First-principles data

RbGeH₂ in C2 / r²SCAN+SOC / formation energy per atom -0.20 eV per atom
CaTaO₃ in P4/mbm / PBEsol / formation energy per atom -2.93 eV per atom
BaSrCa2Ni4Si4 in I4mm / BLYP (remark: doubtful: it includes the strain energy of another functional's geometry) / formation energy per atom -0.47 eV per atom
CoCuCrS₄ in P222 / LDA (remark: doubtful) / formation energy per atom -0.52 eV per atom